tetragonal NiCo2Fe5 [I4/mmm] | DFT-r2SCAN | net magnetization: 2.32 μB/atom
triclinic Ni4Pt7 [P-1] | DFT-r2SCAN | net magnetization: 0.56 μB/atom